DFT results

- interstitial O at the asymmetric 22° grain boundary (10 -9 -1 7)/(5 -11 6 7) in hcp Ru, site ranked 114 of 136 from the most stable by a learned potential, 0.84 solute atoms per nm²: RPBE (remark: not checked against measurements) segregation energy, E$_{seg}$ = E(segregated) − E(most stable site in bulk Ru) -0.33 eV